Calculated properties

Crystal, System, Theory, Remark, e²Qq/h of ¹¹⁵In [MHz], Spin density integrated over the atom's Voronoi cell [electrons]
bixbyite In2O3, "cadmium atom occupying an indium lattice site (Cd_In), charge +1, spin 1, on the In site with 6 O at a mean 2.19 Å, about C2 symmetry, nucleus: In with 6 O at 2.12 to 2.29 Å, 2.29 Å from the atom with the most spin, mean of 2 alike", DD-PBE0 on HSE06 geometries, "a lower, rearranged state exists", 196, -0.005